{"formula": "bare (0001)-oriented ruthenium surface", "case": "surface Ru atom (bonded to 9 Ru, and to C of the adsorbate; 0.1 Å above the adsorbate-free surface's top heavy atom) beside the adsorbed product of the step Me* → CH2* + H* (earlier: Me is adsorbed alone), adsorption density 0.99 nm⁻²", "xc": "r2SCAN+rVV10", "remark": "the product may have lower forms", "min. Ru-Ru bond distance [angstrom]": 2.61, "longest Ru–Ru bond [angstrom]": 2.80, "d(Ru–C_ads) [angstrom]": 2.06}